DFT results

With RPBE, we obtain for NH2 on clean Ir(111) (associative (non-dissociative) adsorption at 0.98 nm⁻²) (remark: the same calculation in r2SCAN+rVV10 missed its lab check) an Ead (negative values indicate attraction to the surface) of -2.36 eV.

With rev-vdW-DF2, we obtain for atomic I adsorbed on Ru(0001) precovered with 11.8 O per nm² (1.02 nm² cell) a nearest-neighbour I_ads–Ru_surf distance of 2.69 Å.

With B2GP-PLYP-D3(BJ)//ωB97X-D3(BJ), we obtain for the gas-phase dissociative ionization e⁻ + BMe(NMe2)2 → BMe(NMe2)⁺ + NMe2 + 2 e⁻ (remark: not checked against measurements) a thermochemical threshold Eth(0 K) of 10.20 eV.

Calculations on gaseous MnCp2 (name: bis(cyclopentadienyl)manganese) with r2SCAN-D4//ωB97X-D3(BJ) (remark: not checked against measurements) yield a vertical detachment energy (VDE) of the anion of 0.78 eV.

Calculations on cubic NiAl [Pm-3m, no. 221] (compressed along the [100] axis, cell otherwise free to relax) with r²SCAN yield a transverse strain perpendicular to the loading direction and to [010] at 0.8% compressive strain of 0.3 %, a transverse strain perpendicular to the loading direction and to [010] at 2% compressive strain of 0.8 %, a transverse strain perpendicular to the loading direction and to [010] at 4% compressive strain of 1.6 %, a transverse strain perpendicular to the loading direction and to [010] at 6% compressive strain of 2.4 %, a transverse strain perpendicular to the loading direction and to [010] at 8% compressive strain of 3.2 % and a transverse strain perpendicular to the loading direction and to [010] at 10% compressive strain of 4.0 %.

With r²SCAN, we obtain for Cl trapped at a vacancy of Ni in cubic Ni3Al [Pm-3m, no. 221] (4 Ni and 4 Al around the chlorine atom) (remark: run without spin, though r2SCAN would give the crystal moments; rough, from a coarse k-mesh) a relaxation volume ΔV_rel of 8.5 Å³.

Calculations on α-Ti [P63/mmc, no. 194] with RPBE (remark: not checked against measurements; the lattice has imaginary phonons at 295 K in one or more functionals) yield a SF, summed over both spins of 25.8 Å⁻², a ⟨vF⟩ of 3.36 ×10⁵ m/s and a Fermi-level DOS per atom of 0.944 states/(eV atom).

Calculations on the point defect Na_i in t-HfO2 (μi = μi(pure element) for every species) with rev-vdW-DF2 with HSE06 band edges (remark: a lower state may be missing; not checked against measurements) yield a defect formation energy with EF halfway between the VBM and CBM of 1.89 eV and a stable charge state q at midgap EF of 1 e.

With HSE06, we obtain for N on O's site in amorphous In-Ga-Zn oxide (In:Ga:Zn = 2:2:1) (at an O site originally bonded to In at 2.12 Å, Zn at 2.13 Å, In at 2.19 Å, In at 2.25 Å) (remark: a learned potential made the glass; not checked against measurements, and a related check on crystals missed; one site in one model) a (+1/−1) charge transition level above the VBM of 1.59 eV.

With ωB97X-D3(BJ), we obtain for gaseous AlCl(NMe2)2 (name: chlorobis(dimethylamido)aluminium) a Hirshfeld partial charge on aluminum of 0.57 e, a Hirshfeld partial charge on chlorine of -0.22 e and a charge per NMe2 ligand (Hirshfeld) of -0.17 e.

Calculations on a free-standing (010)-cut slab of Pbca TiO2 (brookite) containing 2 layers of metal atoms (Miller indices referred to a 9.2 × 5.4 × 5.1 Å cell, clean surface) with r2SCAN+rVV10 (remark: not checked against measurements; the film left that phase as it relaxed, and what it became depends on the search) yield a surface excess stress per side of the slab, parallel to the 5.12 Å cell axis (negative if compressive) of 0.90 N/m, a half the slab's total excess 2D stress perpendicular to the 5.12 Å lattice vector (tensile positive) of -3.27 N/m and a magnitude of the excess stress σxy per face (x along the 5.12 Å cell edge) of 0.00 N/m.

With r2SCAN+rVV10, we obtain for the clean (10-10) surface of GaN following HF adsorption to a coverage of 6.1 molecules/nm² (simulation cell with a 0.99 nm² cross-section parallel to the surface) a N_broken (back bonds, per cell) of 0.0.

With LDA, we obtain for wurtzite AlN with 4.17% Zn and 4.17% Hf on the cation sublattice (cell and ions relaxed to zero stress, one Al44Zn2Hf2N48 SQS cell, single ferroelectric domain) (remark: not checked against measurements) a stiffness matrix element C11 of 374 GPa, a stiffness matrix element C12 of 146 GPa, a stiffness matrix element C13 of 119 GPa, a stiffness matrix element C33 of 340 GPa and a stiffness matrix element C44 of 108 GPa.

Calculations on a free-standing (110) film of 7 cation layers cut from polar orthorhombic (Pca21) Hf0.5Zr0.5O2 (polar axis c, Hf and Zr in alternate planes, bare) with HSE06 on r2SCAN+rVV10 geometries (remark: this method missed its lab check; the k-mesh can miss a band edge) yield a bulk-referenced ionization potential on the side with the higher vacuum level of 6.98 eV and a depth of the bulk valence band maximum below the lower of the two surface vacuum levels of 6.83 eV.

Calculations on ZrO2:Y (6.25 cat%) in the monoclinic P21/c phase with compensating V_O on 1.56% of sites (lattice-matched to the polar phase's (001) plane under -1% biaxial strain, own minimum-energy orientation, cation disorder from a single Zr30Y2O63 SQS) with HSE06 on r2SCAN+rVV10 geometries (remark: not checked against measurements) yield an energy difference from the polar Pca2_1 film, E − E_film(Pca2_1) of -39.1 meV per formula unit.

Calculations on the asymmetric 35.4° grain boundary (1 -4 1)/(-11 -4 5) (Σ27) in fcc Cu with RPBE (remark: not checked against measurements) yield a GBE of 0.84 J/m2.